[HSE06@PBE] Al₃B₅N₈ (space group No. 25), at 8 GPa: calculated VBM–CBM gap = 3.68 eV
[HSE06] Hf₂TiS₃Se₃, 2D slab, in-plane εxx = εyy = +1%: calculated VBM–CBM gap = 1.27 eV
[PBE0@PBE] 14H-silicon carbide, at 2.5 GPa: calculated VBM–CBM gap = 3.39 eV [experiment: SiC (α, P63mc) at ambient pressure: band gap 3.03 eV]
[HSE06] In₂SbAlAs₄ (space group No. 156): calculated VBM–CBM gap = 0.00 eV
[GW (G0W0@PBE)] KSrI₃ (space group No. 221), at 1.5 GPa: calculated VBM–CBM gap = 4.88 eV
[PBEsol] PbSi7C8 (space group P3m1), at 16 GPa: calculated VBM–CBM gap = 0.00 eV
[r²SCAN+rVV10] Nb₂CAs MAX phase, (0001) plane strained biaxially by -1.2%: calculated VBM–CBM gap = 0.00 eV [experiment: unstrained Nb2CAs (MAX phase, P63/mmc): band gap 0 eV (a metal, no gap)]
[HSE06] rock-salt zinc(II) oxide (space group No. 225): calculated VBM–CBM gap = 2.63 eV [experiment: ZnO (phase not stated): band gap 3.35 eV (bulk literature value)]
[TASK] InAl₃N₄ (space group No. 156), (0001) plane strained biaxially by -1%: calculated VBM–CBM gap = 2.25 eV
[PBE] ZnCdAl₄O₈ (space group No. 216): calculated VBM–CBM gap = 3.27 eV
[LDA] Au2AgIn (space group P3m1): calculated VBM–CBM gap = 0.00 eV
[r2SCAN] Pb₂BiNbO₆ (space group No. 38), -3% biaxial strain in (010), no Poisson relaxation: calculated VBM–CBM gap = 1.86 eV
[LAK] alpha-stannous oxide (space group No. 129) (remark: doubtful: the gap is so narrow that the bands may be crossed or inverted): calculated VBM–CBM gap = 0.13 eV [experiment: band gap 0.7 eV (indirect, optical absorption)]
[PBE0] PbWO5 (space group Pm), on the lattice of HfWO5: calculated VBM–CBM gap = 3.45 eV
[r2SCAN] TiSiO₄ (titanium orthosilicate) (space group No. 20), using the GeSiO₄ cell parameters: calculated VBM–CBM gap = 4.57 eV
[PBE] rhombohedral potassium niobium oxide (space group No. 160), under uniaxial strain of +2% in the [11-20] direction: calculated VBM–CBM gap = 2.04 eV
[GW (G0W0@PBE)] GeSi2 (space group P-3m1), +3.6% biaxial strain in the (0001) plane, other dimensions held: calculated VBM–CBM gap = 0.77 eV
[vdW-DF-cx] Al₄PN₂Sb (space group No. 156): calculated VBM–CBM gap = 0.00 eV
[PBEsol] Mn3Ni3Ge2 (space group R-3m): calculated VBM–CBM gap = 0.00 eV
[GW (G0W0@PBE)] rutile MgF2 (space group P42/mnm), +1.6% biaxial strain in the (001) plane, other dimensions held: calculated VBM–CBM gap = 10.91 eV [experiment: unstrained MgF2 (P42/mnm): optical gap 11.8 eV (single crystal)]
[GW (G0W0@PBEsol)] KS (dipotassium disulfide) (space group No. 194): calculated VBM–CBM gap = 3.63 eV
[HSE06@PBE] Cs₂PbF₆ (space group No. 225): calculated VBM–CBM gap = 5.80 eV
[PBE] TaSbO₅ (space group No. 107), at 4.5 GPa: calculated VBM–CBM gap = 2.11 eV
[PBE0@PBE] rock-salt lead(II) telluride (space group No. 225), (110) plane strained biaxially by -0.5%: calculated VBM–CBM gap = 1.61 eV [experiment: unstrained PbTe (rock-salt, Fm-3m): band gap 0.3 eV]